Computed values

clean (110)-oriented molybdenum surface, one impact of a neutral 50 eV Ar atom, incidence angle 55° from the surface normal, impact parameters 1.28 and 1.59 Å to two top-layer Mo atoms, slab at 0 K, depth measured from the topmost host atom, positive inward by r2SCAN molecular dynamics (remark: one trajectory, not a mean) → kinetic energy of the projectile (at 26 fs) 47.54 eV, kinetic energy of the projectile (at 30.4 fs) 40.22 eV, kinetic energy of the projectile (at 33.3 fs) 35.51 eV, kinetic energy of the projectile (at 44.8 fs) 38.74 eV, kinetic energy of the projectile (at 63.6 fs) 40.96 eV, kinetic energy of the projectile (at 86.5 fs) 42.06 eV
ZrC (Fm-3m), O interstitial, lowest-energy site, O kicks out C and occupies its site, O coordinated by 6 Zr and 1 C, host C displaced off-lattice, O referenced to gas-phase O2 by PBEsol on rescaled r2SCAN geometries (remark: not checked against measurements) → solution energy (without zero-point energy) -1.05 eV, solution energy (with zero-point energy from r2SCAN) -1.04 eV
wurtzite CdS (P63mc) with Ga on 6.25% of the Cd sites (1.2×10²¹ cm⁻³), periodic array of neutral dopants, at the undoped r2SCAN+rVV10 lattice, no spin-orbit coupling by DFT-r2SCAN (remark: the same calculation in HSE06 missed its lab check; the Fermi level is uncertain) → Fermi level above the valence band edge 2.746 eV, rise of the absorption edge 1.313 eV
rock-salt PbS, W substitutional on Pb by r2SCAN+rVV10 with HSE06 band edges (remark: a further charge may be stable; this method missed its lab check) → highest stable charge 4 e, lowest stable charge 1 e
ZnInGaO4 (R3m), Pb substitutional on In, ordered model, q = +1, n_def = 1×10²⁰ cm⁻³, T = 300 K, BTE-RTA without phonon-carrier scattering by HSE06 (partly with r2SCAN force constants) + T-matrix and Boltzmann transport (remark: the same calculation in r2SCAN missed its lab check on dopants that give free carriers; the defect's scattering is probably a little low; the real, disordered material conducts heat much less well) → phonon frequency (below which 50% of the heat is carried) 1.7 THz, phonon mean free path (below which 50% of the heat is carried) 180 nm
NH2 adsorbed on the Ir(111) surface precovered with 9.7 × 10^14 O atoms/cm², supercell area of 1.03 nm² by optB88-vdW//rev-vdW-DF2 (remark: the same calculation in rev-vdW-DF2 missed its lab check on clean surfaces; the layer rearranges into a higher form than its reference, and a lower one may exist; the search may have missed a lower arrangement of the layer) → formation energy (against NH3(g) and H2(g)) 0.38 eV, change in adsorption energy from the clean surface (positive if weaker) 0.86 eV
gaseous MoH3Cl2 by ωB97M-V//ωB97X-D3(BJ) → ground-state spin multiplicity 2
bare (110) facet of InP, etch step (*F)(*P)(*PF)2InF2 → the surface without it + InF3(g) (InF3 leaving; once the site has reacted with 3 F2), 1.47 nm² supercell by RPBE//r2SCAN+rVV10 (remark: not checked against measurements; it's only for a move to another site; other bonds change too) → reaction energy (to the adsorbed products, before desorption) -0.02 eV
Si–O bond scission in Si(CH3)(OH)2-OSiH3, a molecular model of low-k organosilicate glass, via acidic hydrolysis with H3O⁺ in water, explicit solvation by 2 further H2O, 1 mol dm⁻³ etchant, by an associative mechanism by ωB97M-V/C-PCM//B3LYP-D4 (remark: this method missed its lab check; probably too high, as the hydronium must stay beside the bond) → Gibbs energy barrier at 25 °C (largest rise from the reactants or any minimum reached first) 81.1 kJ/mol, log10 of the Eyring rate per bond in s⁻¹ (25 °C, 1 mol/L of etchant) -1.4
PtSSe/PtS2 van der Waals bilayer in AbC AbC stacking, upper PtSSe layer with S facing PtS2, Se facing vacuum and Pt in between, registry given bottom first, anions in caps, strained to a shared lattice constant a by rev-vdW-DF2 (remark: not checked against measurements) → electrostatic potential step (vacuum above minus below) 677.4 mV, interlayer shear mode of rigid layers 31.7 cm-1, interlayer breathing mode of rigid layers 29.3 cm-1
the aqueous cleavage of the Si-Si bond of SiF3-Si(OH)3 (a cluster model of silicon) by HF2⁻, 3 further explicit waters, etchant at 1 mol/L, associative path by PBE0-D3(BJ)/SMD//B3LYP-D4 (remark: this method missed its lab check; in ωB97M-V/SMD it lies below a neighboring minimum, so is no barrier from that side) → Gibbs energy of the first transition state relative to the separated reactants (Si-F forms, 25 °C) 5.5 kJ/mol
Al:ZrO2 in the antipolar Pbca phase with 6.25% cation-site substitution and compensating vacancies on 1.56% of the O sublattice, dopants filling adjacent polar-phase (001) cation planes in turn, Zr30Al2O63 supercell, cell shape and volume relaxed to zero stress by DFT-r2SCAN (remark: not checked against measurements) → shortest edge of the pseudocubic cell 5.032 Å, middle edge of the pseudocubic cell 5.080 Å, longest edge of the pseudocubic cell 5.237 Å
SiH2Cl2 adsorbed on the PF3-precovered Si-terminated NiSi2(111) surface (1.7 PF3/nm²), supercell area of 1.15 nm² by RPBE//rev-vdW-DF2 (remark: the same calculation in rev-vdW-DF2 missed its lab check on clean surfaces; an adsorbed state may be short-lived) → adsorption energy (negative if bound) 0.22 eV, change in adsorption energy from the clean surface (positive if weaker) 0.03 eV
reaction Ru(C6H6)(chd)* → Ru(chd)* + C6H6* on Ru(10-15) precovered with 11.8 H per nm², 1.69 nm² cell, chd: 1,3-cyclohexadiene by harmonic transition-state theory on rev-vdW-DF2 (remark: this method missed its lab check on clean surfaces' barriers; may be too fast, as any rise to the separated fragments isn't counted) → log10 of the reaction probability per collision from the gas (300 °C, if the layer doesn't block it) 0.0
vacuum-separated Hf0.5Zr0.5O2 (101) slab containing 6 cation planes and constructed from the tetragonal structure (space group P42/nmc), indexed on a 3.6 × 3.6 × 5.2 Å cell, Hf and Zr in alternate planes, with 2 H2O taken up on each face, doped with 1 La for Hf and 1 interstitial H per 45 Å² cell, dopants in the middle layers by PBEsol on r2SCAN+rVV10 geometries (remark: not checked against measurements) → solution energy (taking up hexagonal La2O3 and H2O and giving off monoclinic HfO2) 0.063 eV per La
single Cu adatom on monolayer WS2 under 1.5% of biaxial tension by HSE06+D3(BJ)//r2SCAN+rVV10 (remark: the same calculation in r2SCAN+rVV10 missed its lab check on metal adatoms) → adsorption energy from the free atom (negative if bound) -1.127 eV